Calculated properties

Crystal, Symmetry, System, Theory, Electron work function [eV]
V3B2, P4/mbm, "(201) slab, outermost layer B, subsurface V", r2SCAN meta-GGA, 4.52
Sb16Se3, R-3m, "(10-14) slab, outermost layer Sb, subsurface Sb, Sb, Se and Sb", r²SCAN+rVV10, 4.39
NbP2, C2/m, "(10-1) slab, outermost layer P, subsurface P and Nb", r2SCAN meta-GGA, 5.32
Mo3MnGa2C2, P3m1, "(10-11) slab, outermost layer Ga, subsurface Mo and C", r2SCAN meta-GGA, 4.31